Computed values

tetragonal O4 Sn1 V1 (space group I4_1md) / PW91 (remark: doubtful: it includes the strain energy of another functional's geometry) / ΔH_mix relative to VO2 (P42/mnm) and SnO2 (P42/mnm): 65.60 meV per atom